Simulation summary

cubic Ba2MgMoO6 (space group Fm-3m); r2SCAN+U; ρ_calc: 6.14 g cm⁻³; energy above the convex hull of competing phases: -39 meV per atom